1. Hg₃S₇SeZn₅ in P3m1, trigonal: GGA-PBEsol softest optical mode frequency at q = 0 (negative if unstable) 18.75 1/cm, κph(300 K) perpendicular to the c axis 2.103 W/(m·K), lattice thermal conductivity κL along c at room temperature 0.689 W/(m·K), average lattice thermal conductivity of the isotopically pure crystal at room temperature 1.671 W/(m·K)
2. GeMg₃Se₈Zn₃ in C2/m, monoclinic: GGA-PBEsol softest optical mode frequency at q = 0 (negative if unstable) -80.78 1/cm
3. FeB-type HfSi, sheared by +3.38% between the [010] and [100] axes: r²SCAN softest optical mode frequency at q = 0 (negative if unstable) 107.4 1/cm
4. AlAs₃Ga₇N₅ in P3m1, trigonal: GGA-PBEsol softest optical mode frequency at q = 0 (negative if unstable) 44.01 1/cm